| Compound | Case | Method | Remark | Result |
|---|---|---|---|---|
| Si(111), with one OH on each top Si atom | ordered monolayer of the aminosilane C8H21NSi (O-H* + R-SiMe2(NMe2) → O-SiMe2R* + HNMe2, R = butyl), molecules packed at 2.61 per nm², 1 to a cell | r²SCAN+rVV10 on rev-vdW-DF2 geometries | not checked against measurements | monolayer formation energy per molecule from the uncoated substrate and the vapor (negative values favorable) -1.07 eV |
| pristine Ti(0001) | ordered monolayer of the carboxylic acid C9H18O2 (R-COOH → RCOO* + ½ H2, R = octyl), molecules packed at 3.85 per nm², 2 to a cell | r²SCAN+rVV10 on rev-vdW-DF2 geometries | not checked against measurements; r2SCAN+rVV10's magnetism here may be an artefact; a carboxylate has bent over, and binds through its carbon too; without spin, though the layer may be magnetic | monolayer formation energy per molecule from the uncoated substrate and the vapor (negative values favorable) -5.98 eV |
| hydroxylated rutile SnO2(110), with 4.7 terminal OH and 4.7 bridging OH per nm² | ordered monolayer of the silanetriol C8H20O3Si (O-H* + R-Si(OH)3 → O-Si(OH)2R* + H2O, R = octyl), 3.11 molecules per nm², 2 per cell | r²SCAN+rVV10 on rev-vdW-DF2 geometries | not checked against measurements; sensitive to the slab's thickness; the silanes aren't cross-linked | monolayer formation energy per molecule from the uncoated substrate and the vapor (negative values favorable) -1.11 eV |
| pristine Au(111) | ordered monolayer of the alcohol C8H18O (R-OH → RO* + ½ H2, R = octyl), molecules packed at 3.92 per nm², 2 to a cell | r²SCAN+rVV10 on rev-vdW-DF2 geometries | not checked against measurements; without the herringbone reconstruction | monolayer formation energy per molecule from the uncoated substrate and the vapor (negative values favorable) 0.24 eV; work function Φ of the uncoated substrate 5.30 eV |